First-principles data

body-centered cubic magnesium(211) surface, terminated by a half layer of Mg, with Mg beneath by DFT (r2SCAN) => surface formation energy 0.73 J/m² [experimental value: Mg (P63/mmc): mean surface energy = 0.79 J/m²]